Compound  Case  Theory  Remark  ⁶⁷Zn quadrupole coupling constant (C_Q) [MHz]  EFG asymmetry parameter η
underdense amorphous InGaZnO4 of density 5.24 g/cm³  Zn atom (bonded to 4 O; 2.97 Å from the defect) at interstitial H (charge -1; as a hydroxyl; nearest metals Zn at 2.5 Å, Ga at 2.5 Å, In at 2.6 Å, In at 2.7 Å and Zn at 3.0 Å)  r²SCAN  such values missed their lab check; a learned potential made the glass; metals trap two of the electrons, and in HSE06 such forms are almost never as stable as charge +1; includes a lasting rearrangement of the glass  30.1  0.44